crystal & space group & functional & avg. Bader vol. (Hf) [Å^3] & avg. Bader vol. (Se) [Å^3] \\
\hline
HfSe & I41md & DFT (r2SCAN) & 16.0 & 22.7 \\